Simulation summary

r²SCAN gives the (001) surface of AgAuTe [C2/m] (11.1 Å film) a specific surface energy of 0.3 J/m².
PET-OMat-S (machine-learned potential) gives the LaNiGe(11-20) surface [P63/mmc] (4.1 Å thick) a specific surface energy of 1.1 J/m².
r²SCAN gives the (001) surface of GaAl4N5 [Immm] (14.4 Å film) a specific surface energy of 3.4 J/m².
HSE06 gives the Hf6Sb2As(10-10) surface [P-62m] (19.4 Å thick) (remark: doubtful: it includes the strain energy of another functional's geometry) a specific surface energy of 1.4 J/m².
r²SCAN predicts that the cadmium diarsenide(010) surface [P21/c] (8.0 Å thick) has a specific surface energy of 0.4 J/m².
HSE06 gives the MgSc2Hf(10-10) surface [R-3m] (3.7 Å thick) (remark: doubtful: it includes the strain energy of another functional's geometry) a specific surface energy of 1.3 J/m².
WC predicts that the (010) surface of CdHgS2 [Pmc21] (21.5 Å film) (remark: doubtful: it includes the strain energy of another functional's geometry) has a specific surface energy of 0.2 J/m².
MACE-MPA-0 (machine-learned potential) predicts that the RhCo(001) surface [C2/m] (12.9 Å thick) has a specific surface energy of 2.3 J/m².
LDA predicts that the (11-20) surface of KMg2Cd2As3 [R-3m] (6.6 Å film) (remark: doubtful: it includes the strain energy of another functional's geometry) has a specific surface energy of 0.6 J/m².
MACE-MPA-0 (machine-learned potential) gives the RuGa2(001) surface [Fddd] (10.8 Å thick) a specific surface energy of 1.3 J/m².
PBEsol gives the (001) surface of Cs2HgBr [Cmcm] (7.7 Å film) a specific surface energy of 0.2 J/m².
MACE-MPA-0 (machine-learned potential) predicts that the Ag2AuVS4(100) surface [I-42m] (5.5 Å thick) has a specific surface energy of 0.1 J/m².
vdW-DF-C09 predicts that the cobalt distannide(101) surface [I4/mcm] (8.2 Å thick) (remark: doubtful: it includes the strain energy of another functional's geometry) has a specific surface energy of 1.1 J/m².
r²SCAN gives the WNi2(110) surface [Immm] (10.6 Å thick) a specific surface energy of 2.6 J/m².
HSE06 gives the Mg4Pd5Au(101) surface [P4/mmm] (12.6 Å thick) (remark: doubtful: it includes the strain energy of another functional's geometry) a specific surface energy of 1.4 J/m².
SevenNet-l3i5 (machine-learned potential) predicts that the (010) surface of FeCo6Ga3 [P21/m] (4.0 Å film) has a specific surface energy of 1.4 J/m².